Simulation summary

scalar-relativistic MP2 run on Co + Co system (two neutral atoms in free space), zero of energy at infinitely separated atoms, lowest electronic state obtained (remark: not checked against measurements; far from CCSD(T), as second order isn't enough) finished: interatomic potential at 1.8 Å = -2.788 eV
scalar-relativistic PBE0 run on two-atom system of uncharged Sr and Tc in free space, zero of energy at infinitely separated atoms, lowest electronic state obtained (remark: not checked against measurements) finished: interatomic potential at 0.7 Å = 801.6 eV, interatomic potential at 0.8 Å = 497.5 eV, interatomic potential at 0.9 Å = 309.0 eV, interatomic potential at 1 Å = 192.2 eV, interatomic potential at 1.1 Å = 120.5 eV, interatomic potential at 1.2 Å = 76.06 eV
scalar-relativistic r2SCAN run on two-atom system of uncharged Cu and Br in free space, zero of energy at infinitely separated atoms, lowest electronic state obtained (remark: not checked against measurements) finished: interatomic potential at 0.25 Å = 10331.7 eV, interatomic potential at 0.3 Å = 6815.4 eV, interatomic potential at 0.35 Å = 4495.2 eV, interatomic potential at 0.4 Å = 3089.6 eV, interatomic potential at 0.45 Å = 2213.3 eV, interatomic potential at 0.5 Å = 1616.7 eV
scalar-relativistic Hartree-Fock run on two-atom system of uncharged In and Ir in free space, zero of energy at infinitely separated atoms, lowest electronic state obtained (remark: not checked against measurements; lacks spin-orbit coupling, which matters here) finished: interatomic potential at 1.1 Å = 193.0 eV, interatomic potential at 1.2 Å = 126.7 eV, interatomic potential at 1.3 Å = 83.55 eV, interatomic potential at 1.4 Å = 55.44 eV, interatomic potential at 1.5 Å = 36.82 eV, interatomic potential at 1.6 Å = 24.25 eV